Calculated properties

With HSE06 (relaxed in HSE06), we obtain for oxygen vacancy in low-density amorphous InGaZnO4 (4.75 g/cm³) (Fermi level at the conduction band minimum, against ½O2) (remark: a learned potential made the glass; not checked against measurements) a standard deviation over samples of the minimum E_form plus long-range migration barrier, charge state +2 of 0.18 eV.
With HSE06 (relaxed in HSE06), we obtain for interstitial H in a non-crystalline In-Ga-Zn mixed oxide (In:Ga:Zn = 2:1:3 by moles of metal) (Fermi level at the conduction band minimum, against ½H2) (remark: a learned potential made the glass; the activation energy is too high, to judge by measurements) a standard deviation over samples of the minimum E_form plus long-range migration barrier, charge state +1 of 0.11 eV.